| Crystal | Symmetry | Case | expt. | Theory | Remark | Result |
|---|---|---|---|---|---|---|
| rhombohedral BePbSTe | R3m | uniaxial strain ∥ [11-20]: -2.4% | - | rev-vdW-DF2 | - | mean carrier speed at the Fermi energy 10.96 10⁵ m/s; strain energy per atom 0.009 meV atom⁻¹; uniaxial normal stress (compression negative) -0.834 GPa |
| hexagonal Na8InHg3Pb4 | P-6m2 | under biaxial strain of -1.5% in the (0001) plane | - | DFT (r2SCAN) | doubtful: it includes the strain energy of another functional's geometry | strain energy per atom -3.926 meV atom⁻¹ |
| Al | - | - | shear modulus 26 GPa (bulk), Young's modulus 70 GPa (fcc), C11 106.8 GPa (fcc, single crystal), C12 61.3 GPa (fcc), C44 28.5 GPa (single crystal, 293 K, ultrasonic) | PET-OMat-S (machine-learned potential) | - | modulus of rigidity (Hill average) 26.87 GPa; polycrystalline Young's modulus (Hill) 72.12 GPa; elastic stiffness constant C11 104.8 GPa; elastic stiffness constant C12 61.69 GPa; elastic stiffness constant C44 31.15 GPa |
| monoclinic Zr2Si2SO7 | Cm | - | - | PBE0@PBE | - | calculated energy band gap 5.22 eV |
| α-Cd3TeO6 | - | under biaxial strain of +2% in the (001) plane | - | DFT (PBEsol) | - | hole effective mass (harmonic mean over directions) 1.389 m_0; average in-plane stress (tensile positive) 3.708 GPa |
| monoclinic ordered YSc1.5In0.5N3 | Cm | under biaxial strain of -1.2% in the (001) plane | - | DFT (PBE) | - | longest Sc–X distance (X = first-shell neighbor) 2.338 Å; εzz (z normal to the (001) plane) 0.668 % |
| cubic Fe3AlSi | Pm-3m | - | - | PET-OMat-S (machine-learned potential) | - | elastic stiffness constant C11 298.9 GPa; elastic stiffness constant C12 -15.91 GPa; elastic stiffness constant C44 -0.83 GPa |
| orthorhombic CrTiZrN3 | Imm2 | under biaxial strain of +0.5% in the (001) plane | - | DFT (PBE) | - | magnetization M 0.36 μB/atom |
| hexagonal InB5P6 | P-62m | - | - | DFT-LDA | doubtful | DOS within ~0.4 eV of EF 0.069 states/eV per atom |
| orthorhombic GeSiCSn | Pmn21 | - | - | DFT (PBEsol) | doubtful: the gap is so narrow that the bands may be crossed or inverted | calculated energy band gap 0.08 eV |
| trigonal HfTiNbN3 | P-3m1 | uniaxial strain ∥ [0001]: +1.5% | - | DFT-LDA | - | DOS within ~0.4 eV of EF 0.401 states/eV per atom |
| In3AlO6 | R3 | -1.2% biaxial strain in the (0001) plane | - | DFT (PBE) | - | length of lattice vector a 5.327 Å; lattice parameter c 14.41 Å; D_calc 6.574 g/cm^3; mean nearest-neighbour distance 2.005 Å; minimum first-shell distance around O 1.923 Å; longest O–X distance (X = first-shell neighbor) 2.297 Å |
| trigonal ordered Si0.5Ge0.25Sn0.25 | P3m1 | - | - | DFT (PBE) | without LO-TO splitting | highest phonon wavenumber at q = 0 (without LO–TO splitting) 434 cm⁻¹ |
| tetragonal YScInN3 | I4mm | - | - | optB86b-vdW | - | calculated energy band gap 0.64 eV |
| TaSe2 | - | two-dimensional crystal | - | DFT (PBE) | - | length of lattice vector a 3.500 Å; mean nearest-neighbour distance 2.611 Å; thickness d from the bottommost to the topmost atom 3.308 Å |
| In3GaO6 | R3 | - | - | PET-MAD-S 1.6 (machine-learned potential) | - | V/N 11.9 Å3/atom |
| cubic NaSbF6 | Fm-3m | uniaxial strain ∥ [110]: -0.8% | - | PET-OMAD-S+D3(BJ) (machine-learned potential) | - | strain energy per atom 0.054 meV atom⁻¹; uniaxial normal stress (compression negative) -0.115 GPa |
| tetragonal Ba2Mn3As2O2 | I-4m2 | uniaxial strain ∥ [110]: -2% | - | MACE-MPA-0 (machine-learned potential) | - | strain energy per atom 2.219 meV atom⁻¹; uniaxial normal stress (compression negative) -1.607 GPa |
| ScBiSe2Te | - | two-dimensional crystal | - | DFT-LDA | without LO-TO splitting | highest phonon wavenumber at q = 0 (without LO–TO splitting) 257 cm⁻¹ |
| SnPbSTe | Pmn21 | -1% biaxial strain in the (010) plane | - | GW (G₀W₀@PBE) | - | calculated Eg (direct) 0.798 eV |
| tetragonal BaSnO2S | P4/mmm | - | - | PBE+D3 | doubtful | DOS within ~0.2 eV of EF 0.095 states/eV per atom |
| tetragonal Sr2ScNbO6 | I4/m | uniaxial strain ∥ [100]: -1.5% | - | LAK | - | V/N 13.3 Å3/atom |
| Cu2CdSnO4 | P-3m1 | +1% biaxial strain in the (10-10) plane | - | DFT (PBEsol) | - | electron spin polarization in an energy window around EF -35.60 %; largest atomic spin magnetic moment 0.178 μB; average in-plane stress (tensile positive) 1.901 GPa |
| Nb2W3 | Fmmm | +1.5% biaxial strain in the (001) plane | - | AM05 | - | V/N 16.6 Å3/atom |